Computed values

compound	theory	remark	formation energy w.r.t. Rh(s) + CH₄(g) + H₂(g) [eV]
Rh(CH₂CHCH₂) on Rh(211)	RPBE//rev-vdW-DF2	the same calculation in rev-vdW-DF2 missed its lab check	2.90